r2SCAN run on Nb3SnB2 (P6_3/mmc, hexagonal) finished: formation enthalpy = -0.6 eV atom⁻¹
r2SCAN+rVV10 run on CsAlP2Se3S4 (C2, monoclinic) finished: formation enthalpy = -0.7 eV atom⁻¹